* Pd2Pt8Al (Immm, #71): DFT (r2SCAN) N(EF) including spin-orbit coupling 0.84 per eV per atom
* HfTi3In3 (P63/m, #176): DFT (r2SCAN) N(EF) including spin-orbit coupling 0.40 per eV per atom
* BaNbTeO6 (P-31c): DFT (r2SCAN) N(EF) including spin-orbit coupling 0.24 per eV per atom
* Sr2Pt6SiP (R-3m, #166): DFT (r2SCAN) N(EF) including spin-orbit coupling 0.37 per eV per atom
* HfZrGa2 (Amm2): DFT (r2SCAN) N(EF) including spin-orbit coupling 0.50 per eV per atom
* NbNiIrAl (I-4m2, #119): DFT (r2SCAN) N(EF) including spin-orbit coupling 0.14 per eV per atom, E_coh with spin-orbit coupling 5.84 eV atom⁻¹
* VFeRhPt (Pmmm, #47): DFT (r2SCAN) N(EF) including spin-orbit coupling 0.48 per eV per atom, E_coh with spin-orbit coupling 5.39 eV atom⁻¹
* Ti2WAu (P4/mmm, #123): DFT (r2SCAN) N(EF) including spin-orbit coupling 0.73 per eV per atom
* Pt4Cu7 (P-1, #2): DFT (r2SCAN) N(EF) including spin-orbit coupling 0.47 per eV per atom, E_coh with spin-orbit coupling 4.47 eV atom⁻¹
* Pd6PtAl (P4/mmm): DFT (r2SCAN) N(EF) including spin-orbit coupling 1.22 per eV per atom
* Na5Np3O12 (P-62m, #189): DFT (r2SCAN) N(EF) including spin-orbit coupling 0.73 per eV per atom
* PbCu4(AsO4)3 (P-1, #2): DFT (r2SCAN) N(EF) including spin-orbit coupling 0.13 per eV per atom
* Ba8RhPtAu2 (P2/m, #10): DFT (r2SCAN) N(EF) including spin-orbit coupling 0.49 per eV per atom
* ScHfAl2 (P4/mmm, #123): DFT (r2SCAN) N(EF) including spin-orbit coupling 0.52 per eV per atom, E_coh with spin-orbit coupling 4.69 eV atom⁻¹
* Ba6IrPtAu2 (R3, #146): DFT (r2SCAN) N(EF) including spin-orbit coupling 0.67 per eV per atom
* Ba3Sr2Au4 (C2/m, #12): DFT (r2SCAN) N(EF) including spin-orbit coupling 0.62 per eV per atom